When monoclinic MgN4Si2Zn (Pc) is calculated with PBE, the theoretical largest E_g near the Fermi energy is 3.355 eV and the theoretical energy gap between occupied and unoccupied states is 3.355 eV.